Calculated properties

With PBEsol on r2SCAN+rVV10 geometries, we obtain for a free-standing (111) film of 3 cation layers cut from monoclinic (P21/c) HfO2 (in-plane lattice relaxed, with areas as cut, bare) (remark: not checked against measurements) an E_surf (mean of both faces) of 1.29 J/m², an E_rel (reference: bulk monoclinic P21/c) of 651.2 meV per cation and a size of the vacuum-level shift from one face to the other of 0.00 eV.
Calculations on an unsupported (010) nanosheet comprising 12 cationic layers of orthorhombic Pca21-ZrO2 (without surface passivation, polar axis along [001]) with r2SCAN on r2SCAN+rVV10 geometries (remark: not checked against measurements) yield an E_surf (mean of both faces) of 1.86 J/m², an E_rel (reference: bulk monoclinic P21/c) of 309.6 meV per cation, an E(parent bulk) − E(monoclinic P21/c bulk) of 50.0 meV per cation and a size of the vacuum-level shift from one face to the other of 0.00 eV.